Calculated properties

With r²SCAN, we obtain for La substituting for Y in YVOSe2 (space group C2/m) (1 in 6) a density of states within about 0.4 eV of the Fermi level of 0.238 states/eV per atom, a spin polarisation near the Fermi level of 90.79 %, a net spin moment of the cell of 12.05 μB and a largest spin moment on one atom of 1.952 μB.

With r²SCAN, we obtain for the (10-10) surface of BaMg2 (space group P63/mmc) (11.3 Å film) a surface energy of 0.48 J/m².

Calculations on the (111) surface of Rb2ZrBr6 (space group Fm-3m) (12.3 Å film) with PBEsol yield a surface energy of 0.05 J/m².

With MS0, we obtain for Ca3Mg4 (space group P63/m) a density of states within about 0.4 eV of the Fermi level of 0.721 states/eV per atom.

With r2SCAN+SOC, we obtain for Ti substituting for Zr (17-fold site) in Zr5CSb3 (space group P63/mcm) (1 in 20) a substitution energy of 0.71 eV.

Calculations on Y replacing Hf in rhombohedral Hf2V3Rh (space group R-3m) (1 in every 8 substituted) with r2SCAN+SOC yield a substitution energy of 1.35 eV.

Calculations on Cd substituting for Ga (16-fold site) in Y7Ga3N2 (space group P2/m) (1 in 6) with PBEsol yield a substitution energy of 0.45 eV.

Calculations on neutral Au on the Ni site (site 2 of 3) in trigonal Ni3Au3InSn5 (space group P3m1) (cell size N_atoms = 36) with HSE06 yield a density of states within about 0.4 eV of the Fermi level of 0.331 states/eV per atom.

With PBEsol, we obtain for trigonal Ag3In4Sn (space group P3m1) (remark: doubtful) a density of states within about 0.4 eV of the Fermi level of 0.367 states/eV per atom.

With r2SCAN+D4, we obtain for rhombohedral AgCu8 (space group R-3) an energy of formation of 0.06 eV per atom.

With BEEF-vdW, we obtain for W replacing Bi in monoclinic Sc4BiTe2Se (space group P2/m) (1 in every 4 substituted) a density of states within about 0.4 eV of the Fermi level of 0.631 states/eV per atom.

With PBEsol, we obtain for monoclinic Sr5N2Se2 (space group C2/m) a volume of 25.6 Å³ per atom.